With DFT-PBEsol, we obtain for monoclinic IrAlLi$_2$O$_4$ (space group P2/m) ((100) in-plane biaxial strain of -2%) a calculated minimum direct band gap of 1.756 eV.

Calculations on NaIn3P2Te2 (space group P-4m2) (-3% biaxial strain in the (001) plane) with DFT (LDA) yield a calculated minimum direct band gap of 0.419 eV.

With DFT-HSE06, we obtain for trigonal Ca$_3$S$_2$Se (space group P-3m1) a calculated minimum direct band gap of 3.956 eV.

Calculations on orthorhombic Tl$_2$GeClBr$_3$ (space group Immm) with WC yield a calculated minimum direct band gap of 1.170 eV.

Calculations on tetragonal ZnBeGe$_2$As$_4$ (space group I-4) (shear strain of +2.25% between the [100] and [001] directions) with DFT-HSE06 yield a calculated minimum direct band gap of 1.487 eV, an elastic strain energy of 2.114 meV per atom and a τ of 1.420 GPa.

With DD-PBE0, we obtain for monoclinic GaAlTe$_2$ (space group Cm) a calculated minimum direct band gap of 2.000 eV.

With HISS, we obtain for monoclinic Ga$_2$In$_2$AsP$_2$Sb (space group P2) ((100) in-plane biaxial strain of +1%) a calculated minimum direct band gap of 0.876 eV, an elastic strain energy of 1.760 meV per atom and a direction-averaged in-plane stress σ$_{ip}$ (positive for tension) of 1.104 GPa.

Calculations on monoclinic Zn$_5$S$_3$Te$_2$ (space group C2) (-3% strain applied along the [010] axis) with DSH yield a calculated minimum direct band gap of 2.942 eV.